Calculated properties

pristine surface of amorphous Al2O3, Cl atom (in Cl3Hf; bonded to Hf; Cl-Hf 2.35 Å) of reacted HfCl4 (split into Cl3Hf (on Al and O) and Cl (on Al)), surface concentration Γ = 0.90 nm⁻²
functional: r²SCAN+rVV10
remark: one small patch, and a learned potential made the glass; other products may be lower
vertical offset Δz from the highest non-H atom of the pre-adsorption surface: 1.7 Å

a-InGaZnO (In:Ga:Zn = 2:1:1) with one O atom replaced by N, O site originally coordinated by two Ga at 1.83 and 1.88 Å and one In at 2.12 Å
functional: HISS
remark: a learned potential made the glass; not checked against measurements, and a related check on crystals missed; one site in one model
transition level (1+/1−) below Ec: 1.07 eV
transition level (1+/1−) above Ev: 2.16 eV